Calculated properties

1. a-InGaZnO₄ (cooling rate 270 K/ps), O atom (bonded to 2 In, 1 Ga and 1 Zn; 3.00 Å from the defect) at interstitial H (charge +1; as a hydroxyl; nearest metals Zn at 2.6 Å, Ga at 2.7 Å, In at 2.7 Å, Zn at 2.7 Å and Zn at 2.8 Å): LAK on r2SCAN geometries (remark: such values missed their lab check; a learned potential made the glass) ¹⁷O C_Q -2.50 MHz